Computed values

Ta2O5 (Pmmn) (under biaxial strain of -1.5% in the (100) plane) was studied in GGA-PBE, where its distance from Ta to its farthest first-shell neighbor equals 2.194 Å and its strain perpendicular to the (100) plane equals 1.114 %.